Q: What does r2SCAN meta-GGA give for Ba₂Au₅Ga₅ (Amm2, orthorhombic)?
A: The bare Drude plasma energy is 3.19 eV, the smallest principal Drude plasma energy ħω_p is 3.03 eV, the ħω of the lowest plasmon is 11.22 eV, the localized surface plasmon resonance quality factor −ε1/ε2 at 633 nm is 0.16, the solar absorptance at zero transmittance is 39 % and the visible transmittance T_vis at a film thickness of 10 nm is 20 %.